When Ge₂S₁₄Y₆Zn [P3, No. 143] is calculated with r2SCAN, the occupation n_3p per S atom is 4.7 and the occupied S 3p band center relative to the valence band maximum is -2.21 eV.
We ran r²SCAN+U on Co₃Li₄Ni₃O₁₂ [P-1, No. 2] and found that its energy above the convex hull is 63 meV per atom and its ρ is 4.81 g/cm3.
We ran r2SCAN on AsGeZr₂ [R-3m, No. 166] and found that its L* value is 77, its a* value is -8, its color parameter b* is 5 and its chroma C* is 9.
When FeIr₂Ni [P4/mmm, No. 123] is calculated with r2SCAN, the calculated E_gap is 0.00 eV.
We ran r2SCAN on F₆MgRbTl [Imma, No. 74] and found that its conduction-band effective mass is 0.92 m0.
We ran r2SCAN on BPd₆Y₂ [R-3m, No. 166] (remark: metallic, and in good metals electrons carry most of the heat) and found that its B/G ratio is 3.61, its longitudinal wave speed cL is 4.61 km s⁻¹, its transverse speed of sound is 2.08 km s⁻¹, its average elastic wave velocity vm is 2.34 km s⁻¹, its θ_Debye is 276 K and its κph,min is 0.76 W m-1 K-1.
When AlLa₂Si₃ [Imm2, No. 44] is calculated with r2SCAN, the product of resistivity and electron mean free path along the least favourable axis is 28.3 ×10⁻¹⁶ Ω m².
We ran r²SCAN+U on Sr6Ni5O15 [R32] and found that its B/G ratio is 2.07, its longitudinal wave speed cL is 5.93 km s⁻¹, its transverse speed of sound is 3.21 km s⁻¹, its average elastic wave velocity vm is 3.59 km s⁻¹, its θ_Debye is 461 K and its κph,min is 1.3 W m-1 K-1.
We ran r²SCAN+rVV10 shifted to the HSE06 gap on Ag₂Se₆UY₂ [P-1, No. 2] and found that its n(589 nm) at 24° from the a axis is 2.61, its refractive index at 589 nm for light polarized nearly perpendicular to the ab plane is 2.70 and its RI at 589 nm (vibration direction 12° from b) is 2.78.
We ran r2SCAN on IrNiY₂ [Amm2, No. 38] and found that its second-order elastic constant C11 is 129 GPa, its second-order elastic constant C12 is 77.2 GPa, its second-order elastic constant C13 is 92.4 GPa, its second-order elastic constant C22 is 120 GPa, its second-order elastic constant C23 is 74.1 GPa and its second-order elastic constant C33 is 143 GPa.
We ran r2SCAN on Ba2Pd6SiB [R-3m] and found that its plasma energy is 2.76 eV, its root mean square (RMS) electron velocity on the Fermi surface is 3.31 ×10⁵ m/s, its ρλ is 24.2 ×10⁻¹⁶ Ω m², its smallest principal plasma frequency is 2.20 eV, its maximum Drude plasma frequency is 3.01 eV and its figure of merit ρλ along the optimal transport axis is 20.2 ×10⁻¹⁶ Ω m².
We ran r2SCAN on CILa₂N₃ [Cmmm, No. 65] and found that its VB1–VB2 splitting is 0.34 eV.